Simulation summary

## an O vacancy with added S near the interface of HfO2/SiO2 on Si(001), 0.1 Å into the amorphous SiO2 from interface 1, the upper (001) face of Si against SiO2
HISS results
remark: one site in one model; includes a wider rearrangement of the stack; not checked against measurements
passivation reaction energy (negative if exothermic) exchanging atoms with orthorhombic S8 (Fermi level at mid-gap of Si): -1.08 eV
energy of passivation by H2S with release of H2 (exothermic if negative), Fermi level at mid-gap of silicon: -0.59 eV

## V_O with added S near the a-SiO2/a-InGaZnO4 interface, 0.3 Å into the amorphous SiO2 from interface 1
hybrid DFT (HSE06) results
remark: one site in one model; a nearby site is lower; a lower state of another sort isn't counted; includes a wider rearrangement of the stack; its depth differs with its charge; not checked against measurements
energy of the passivation reaction exchanging atoms with orthorhombic S8 (negative if exothermic), Fermi energy at mid-gap of amorphous InGaZnO4: 0.81 eV
energy of the passivation reaction with H2S that releases H2 (negative = exothermic), E_F at midgap of amorphous InGaZnO4: 1.24 eV